Simulation summary

rhombohedral AlSbSeTe2 (R3m)
functional: LDA (VWN)
remark: doubtful
electronic density of states near the Fermi level (within about 0.2 eV): 0.036 states/eV per atom

trigonal GaGe2ScTe5 (P3m1), fixed ScGe2SbTe5 cell
functional: LDA
electronic density of states near the Fermi level (within about 0.2 eV): 0.315 states/eV per atom

tetragonal GePdV (P4/nmm)
functional: PBEsol
electronic density of states near the Fermi level (within about 0.2 eV): 0.919 states/eV per atom

ω-tantalum
functional: PBEsol
electronic density of states near the Fermi level (within about 0.2 eV): 1.058 states/eV per atom
mean magnitude of the group velocity on the Fermi surface: 4.434 10⁵ m/s
energy relative to bcc: 238.9 meV atom⁻¹

ordered Ge0.5Sn0.5Te2, two-dimensional structure
functional: WC
remark: doubtful
electronic density of states near the Fermi level (within about 0.2 eV): 0.570 states/eV per atom

trigonal AuNiSn2 (P-3m1)
functional: PBE
electronic density of states near the Fermi level (within about 0.2 eV): 0.470 states/eV per atom
mean magnitude of the group velocity on the Fermi surface: 7.178 10⁵ m/s

trigonal B2InN2P (P3m1)
functional: LDA
electronic density of states near the Fermi level (within about 0.2 eV): 0.131 states/eV per atom

Cr2CN (P-6m2)
functional: LDA
electronic density of states near the Fermi level (within about 0.2 eV): 0.486 states/eV per atom